Calculated properties

Formula & Symmetry & Case & Method & Mean atomic volume [Å3/atom] \\
\hline
PdIn & Pm-3m & at 10 GPa & PET-MAD-S 1.6 (machine-learned potential) & 16.3 \\
BaIrAgIn2 & I4mm & +0.5% uniaxial strain along [110] & PET-MAD-S 1.6 (machine-learned potential) & 25.2 \\
ReNbSi & P-62m & - & PBE & 15.0 \\
MnGdTmB2 & Pnma & - & PBE+U & 17.3 \\
AlGaYN3 & Imm2 & - & PET-MAD-S 1.6 (machine-learned potential) & 10.9 \\
TiZr2N3 & P-3m1 & - & r2SCAN & 11.2 \\
WNb3O8 & Immm & - & SCAN & 11.8 \\
Zr3HfO8 & P-4m2 & - & SevenNet-0 (machine-learned potential) & 11.6 \\